r2SCAN meta-GGA predicts that HfRuSi [P-62m] has a magnetic moment of 0.00 μB per atom.

r2SCAN meta-GGA gives Nb3W2Mo4 [P-3m1] a magnetic moment of 0.00 μB per atom.

r2SCAN+U predicts that Mg3VO4 [I4/mmm] has a magnetic moment of 0.00 μB per atom.

r2SCAN+rVV10 predicts that Li3Sn4Se8 [C2/m] has a magnetic moment of 0.00 μB per atom.